Simulation summary

DFT (r2SCAN) gives Sm (Fm-3m) an avg. Bader vol. (Sm) of 33.7 Å^3.

r2SCAN+rVV10 gives AcTeF (P6₃/mmc) an avg. Bader vol. (Ac) of 23.7 Å^3, an avg. Bader vol. (Te) of 41.7 Å^3 and an avg. Bader vol. (F) of 13.2 Å^3.

DFT (r2SCAN) gives Sc₃Ru₂Cu (Cmmm) an avg. Bader vol. (Sc) of 10.4 Å^3, an avg. Bader vol. (Ru) of 23.7 Å^3 and an avg. Bader vol. (Cu) of 20.0 Å^3.

DFT (r2SCAN) predicts that Cu3Au-type Ag₃Au has an avg. Bader vol. (Ag) of 16.5 Å^3 and an avg. Bader vol. (Au) of 19.9 Å^3.

r2SCAN+U predicts that K₃Ca₂UO₆ (C2/m) has an avg. Bader vol. (K) of 18.7 Å^3, an avg. Bader vol. (Ca) of 12.1 Å^3, an avg. Bader vol. (U) of 15.7 Å^3 and an avg. Bader vol. (O) of 16.3 Å^3.

DFT (r2SCAN) predicts that Sc₂Cu₂P₃ (C2/m) has an avg. Bader vol. (Sc) of 10.6 Å^3, an avg. Bader vol. (Cu) of 12.5 Å^3 and an avg. Bader vol. (P) of 21.7 Å^3.

r2SCAN+U predicts that Ag2PuF6 (Immm) has an avg. Bader vol. (Ag) of 19.3 Å^3, an avg. Bader vol. (Pu) of 15.4 Å^3 and an avg. Bader vol. (F) of 13.5 Å^3.

DFT (r2SCAN) predicts that AgCuZrSe₃ (Cmcm) has an avg. Bader vol. (Ag) of 19.7 Å^3, an avg. Bader vol. (Cu) of 12.9 Å^3, an avg. Bader vol. (Zr) of 13.4 Å^3 and an avg. Bader vol. (Se) of 26.5 Å^3.

DFT (r2SCAN) gives La₉Rh₄Ir₂ (P3̄c1) an avg. Bader vol. (La) of 27.8 Å^3, an avg. Bader vol. (Rh) of 31.8 Å^3 and an avg. Bader vol. (Ir) of 33.8 Å^3.

DFT (r2SCAN) gives Ni2RhPt (I4/mmm) an avg. Bader vol. (Ni) of 10.1 Å^3, an avg. Bader vol. (Rh) of 14.2 Å^3 and an avg. Bader vol. (Pt) of 16.6 Å^3.

DFT (r2SCAN) gives Hf2Ir3Zn2 (C2/m) an avg. Bader vol. (Hf) of 12.3 Å^3, an avg. Bader vol. (Ir) of 21.3 Å^3 and an avg. Bader vol. (Zn) of 12.9 Å^3.

DFT (r2SCAN) predicts that MgAu₈In₂ (Immm) has an avg. Bader vol. (Mg) of 5.5 Å^3, an avg. Bader vol. (Au) of 20.8 Å^3 and an avg. Bader vol. (In) of 17.9 Å^3.

DFT (r2SCAN) predicts that CaAg₂Ge (Cmc2₁) has an avg. Bader vol. (Ca) of 14.1 Å^3, an avg. Bader vol. (Ag) of 22.5 Å^3 and an avg. Bader vol. (Ge) of 23.5 Å^3.

DFT (r2SCAN) predicts that BaY₃(BO₃)₄ (R32) has an avg. Bader vol. (Ba) of 23.8 Å^3, an avg. Bader vol. (Y) of 12.7 Å^3, an avg. Bader vol. (B) of 1.6 Å^3 and an avg. Bader vol. (O) of 16.5 Å^3.

DFT (r2SCAN) predicts that RhPtB (Pmn2₁) has an avg. Bader vol. (Rh) of 14.6 Å^3, an avg. Bader vol. (Pt) of 16.9 Å^3 and an avg. Bader vol. (B) of 5.8 Å^3.

DFT (r2SCAN) gives MgPt₂Au (P4/mmm) an avg. Bader vol. (Mg) of 5.1 Å^3, an avg. Bader vol. (Pt) of 19.6 Å^3 and an avg. Bader vol. (Au) of 18.9 Å^3.

DFT (r2SCAN) predicts that BaLa₂Ir (R3m) has an avg. Bader vol. (Ba) of 53.6 Å^3, an avg. Bader vol. (La) of 36.3 Å^3 and an avg. Bader vol. (Ir) of 37.0 Å^3.

r2SCAN+rVV10 gives Y2SnBi (Cmcm) an avg. Bader vol. (Y) of 17.7 Å^3, an avg. Bader vol. (Sn) of 37.5 Å^3 and an avg. Bader vol. (Bi) of 44.0 Å^3.

DFT (r2SCAN) predicts that SrFe₂B₆ (Immm) has an avg. Bader vol. (Sr) of 14.5 Å^3, an avg. Bader vol. (Fe) of 9.4 Å^3 and an avg. Bader vol. (B) of 8.4 Å^3.

DFT (r2SCAN) gives Sc₆PtZn₅ (Cmmm) an avg. Bader vol. (Sc) of 11.8 Å^3, an avg. Bader vol. (Pt) of 30.7 Å^3 and an avg. Bader vol. (Zn) of 23.5 Å^3.

DFT (r2SCAN) predicts that KAc₂RuO₅ (P4/mbm) has an avg. Bader vol. (K) of 19.6 Å^3, an avg. Bader vol. (Ac) of 20.9 Å^3, an avg. Bader vol. (Ru) of 18.9 Å^3 and an avg. Bader vol. (O) of 14.8 Å^3.

r2SCAN+rVV10 gives Sr₂BiGaSe₅ (Cmc2₁) an avg. Bader vol. (Sr) of 19.4 Å^3, an avg. Bader vol. (Bi) of 23.4 Å^3, an avg. Bader vol. (Ga) of 14.4 Å^3 and an avg. Bader vol. (Se) of 33.7 Å^3.

DFT (r2SCAN) gives La₃Al₅ (Cmcm) an avg. Bader vol. (La) of 25.6 Å^3 and an avg. Bader vol. (Al) of 26.6 Å^3.

r2SCAN+rVV10 predicts that LiHgSnI₃ (P2₁/m) has an avg. Bader vol. (Li) of 4.2 Å^3, an avg. Bader vol. (Hg) of 40.4 Å^3, an avg. Bader vol. (Sn) of 25.1 Å^3 and an avg. Bader vol. (I) of 47.9 Å^3.